Simulation summary

[r2SCAN] ZnInGaO4 in R3m, La at the In position (La_In), ordered approximant, zero net defect charge: smallest eigenvalue of the on-site force-constant matrix of La = 7.5 eV/Å², intermediate principal on-site spring constant k_mid of lanthanum = 17.7 eV/Å², on-site IFC of La (stiffest axis) = 17.7 eV/Å²